DFT-r2SCAN gives Bi$_6$WO$_{12}$ [R$\bar{3}$] a net moment of 0.00 μB/atom.
r2SCAN+rVV10 predicts that SiB$_6$As [P$\bar{1}$] has a net moment of 0.00 μB/atom.
DFT-r2SCAN gives CaGa$_2$AlON$_3$ [P6$_3$mc] a net moment of 0.00 μB/atom.
DFT-r2SCAN gives RuGa$_3$ [P4$_2$/mnm] a net moment of 0.00 μB/atom.